Crystal & Space group & System & Functional & Remark & Result \\
\hline
Bi₅As₄Te & Immm & - & DFT (PBEsol) & - & density of states within about 0.2 eV of the Fermi level 0.370 states/eV per atom \\
Ti₂TaSn & P4₂/mmc & +2% biaxial strain in the (001) plane & DFT (PBEsol) & - & density of states within about 0.2 eV of the Fermi level 1.647 states/eV per atom; energy relative to the unstrained cell 12.02 meV/atom; mean in-plane stress, positive in tension 5.111 GPa \\
Mn3Co2 & C2/c & - & hybrid DFT (HSE06) & - & density of states within about 0.2 eV of the Fermi level 0.847 states/eV per atom \\
InGaBi₂ & C2/m & +1.6% biaxial strain in the (001) plane & DFT (PBEsol) & - & density of states within about 0.2 eV of the Fermi level 0.488 states/eV per atom; energy relative to the unstrained cell 2.822 meV/atom; mean in-plane stress, positive in tension 0.965 GPa \\
UNTe & P4/nmm & - & DFT (LDA) & doubtful: it relaxed to a cell whose proportions differ from the given one's by over 8% & density of states within about 0.2 eV of the Fermi level 1.575 states/eV per atom; spin polarisation near the Fermi level 84.66 %; largest spin moment on one atom 0.828 μB \\
PtAgCuAl₅ & P3m1 & - & DFT (PBEsol) & - & density of states within about 0.2 eV of the Fermi level 0.263 states/eV per atom \\
ZrCo₂Sb₂ & P-3m1 & - & DFT (PBEsol) & - & density of states within about 0.2 eV of the Fermi level 0.783 states/eV per atom \\
BaSrCaFeO₆ & F-43m & - & hybrid DFT (HSE06) & - & density of states within about 0.2 eV of the Fermi level 0.277 states/eV per atom; spin polarisation near the Fermi level -100 %; largest spin moment on one atom 2.631 μB \\
Sc₅PSe₄ & I4/m & at 2 GPa & DFT (PBEsol) & - & density of states within about 0.2 eV of the Fermi level 0.496 states/eV per atom \\
LuPb & I4₁/amd & - & PBEsol+SOC & - & density of states within about 0.2 eV of the Fermi level 0.332 states/eV per atom \\
Fe₂MnPd & Fm-3m & at 10 GPa & DFT (r2SCAN) & - & density of states within about 0.2 eV of the Fermi level 0.757 states/eV per atom; mean Fermi velocity 3.289 10⁵ m/s; spin polarisation near the Fermi level -67.62 %; largest spin moment on one atom 3.351 μB \\
Nb2Co & P-3m1 & on the lattice of Nb2Ru & vdW-DF-C09 & - & density of states within about 0.2 eV of the Fermi level 0.966 states/eV per atom; spin polarisation near the Fermi level 32.33 %; largest spin moment on one atom 1.050 μB \\
Y₅AsSe₄ & Immm & - & AM05 & - & density of states within about 0.2 eV of the Fermi level 0.457 states/eV per atom \\
AgAu₂Pb & Cmc2₁ & -0.75% biaxial strain in the (100) plane & hybrid DFT (HSE06) & - & density of states within about 0.2 eV of the Fermi level 0.268 states/eV per atom; energy relative to the unstrained cell 0.030 meV/atom; mean in-plane stress, positive in tension -0.107 GPa \\
Mo₄CoRh & F-43m & - & DFT (PBEsol) & - & density of states within about 0.2 eV of the Fermi level 0.871 states/eV per atom; spin polarisation near the Fermi level -1.19 %; shear modulus (Hill average) 84.86 GPa; Young's modulus (Hill average) 226.4 GPa; elastic constant C11 322.6 GPa; elastic constant C12 179.4 GPa \\
Mn₂Co₅Pt & P4mm & +3% biaxial strain in the (110) plane & TM & - & density of states within about 0.2 eV of the Fermi level 0.852 states/eV per atom; spin polarisation near the Fermi level -42.30 %; largest spin moment on one atom 3.447 μB \\
Sr₂Ga₂Bi & Cmmm & +2% biaxial strain in the (001) plane & r2SCAN+SOC & - & density of states within about 0.2 eV of the Fermi level 0.528 states/eV per atom; energy relative to the unstrained cell 4.404 meV/atom; mean in-plane stress, positive in tension 1.253 GPa \\
TiMoS2Se2 & P3m1 & +3% uniaxial strain along [11-20] & r2SCAN+D3(BJ) & - & density of states within about 0.2 eV of the Fermi level 0.254 states/eV per atom; energy relative to the unstrained cell 8.077 meV/atom; uniaxial stress, positive in tension 4.216 GPa \\
Fe₃Ir & P6₃/mmc & +1.5% biaxial strain in the (0001) plane & revTPSS & - & density of states within about 0.2 eV of the Fermi level 1.262 states/eV per atom \\
Ta₂W₃Mo₂ & R-3m & - & hybrid DFT (HSE06) & - & density of states within about 0.2 eV of the Fermi level 0.313 states/eV per atom; shear modulus (Hill average) 126.2 GPa; Young's modulus (Hill average) 329.8 GPa; elastic constant C11 452.9 GPa; elastic constant C12 189.3 GPa; elastic constant C13 222.6 GPa \\
MnRuBr₆ & C2/m & -2.4% biaxial strain in the (010) plane & DFT (LDA) & - & density of states within about 0.2 eV of the Fermi level 0.855 states/eV per atom; spin polarisation near the Fermi level -7.48 %; largest spin moment on one atom 4.019 μB \\
TlFeSe₂ & C2/m & -3% uniaxial strain along [010] & TPSS & not the ground state; doubtful & density of states within about 0.2 eV of the Fermi level 0.731 states/eV per atom \\
scandium antimonide & P6₃/mmc & - & DFT (LDA) & - & density of states within about 0.2 eV of the Fermi level 0.246 states/eV per atom; mean Fermi velocity 4.739 10⁵ m/s \\
VPtSe₃Te & Cm & +3% biaxial strain in the (100) plane, other dimensions held & r2SCAN+D3(BJ) & doubtful: the average over energy may be far from the value at the Fermi level itself, and can even change the other way & density of states within about 0.2 eV of the Fermi level 0.316 states/eV per atom; spin polarisation near the Fermi level 54.36 % \\
Rh₂CoBi & I4/mmm & - & hybrid DFT (HSE06) & doubtful: it relaxed to a cell whose proportions differ from the given one's by over 8% & density of states within about 0.2 eV of the Fermi level 0.272 states/eV per atom; spin polarisation near the Fermi level 5.66 %; largest spin moment on one atom 2.382 μB \\
VPbO₂ & R-3m & - & DFT (LDA) & - & density of states within about 0.2 eV of the Fermi level 1.039 states/eV per atom; mean Fermi velocity 1.943 10⁵ m/s; spin polarisation near the Fermi level 91.70 %; largest spin moment on one atom 1.686 μB \\
Ag2In2GaSn3 & C222 & +2% biaxial strain in the (100) plane & PBEsol+D3(BJ) & doubtful & density of states within about 0.2 eV of the Fermi level 0.344 states/eV per atom \\
TiNb3CN3 & P3m1 & -3.6% uniaxial strain along [11-20] & vdW-DF3-opt2 & - & density of states within about 0.2 eV of the Fermi level 0.400 states/eV per atom \\
HgGaSe₂ & I4/mcm & - & hybrid DFT (HSE06) & - & density of states within about 0.2 eV of the Fermi level 0.325 states/eV per atom \\
CdSc₂HfO₆ & P-6m2 & - & mBEEF & - & density of states within about 0.2 eV of the Fermi level 0.099 states/eV per atom \\
BaLaTi₂N₅ & P4/mmm & +0.5% uniaxial strain along [001] & DFT (LDA) & - & density of states within about 0.2 eV of the Fermi level 0.614 states/eV per atom \\
Ti₂I₅Br & Amm2 & +1% biaxial strain in the (001) plane & rev-vdW-DF2 & - & density of states within about 0.2 eV of the Fermi level 0.700 states/eV per atom; energy relative to the unstrained cell 0.445 meV/atom; mean in-plane stress, positive in tension 0.364 GPa \\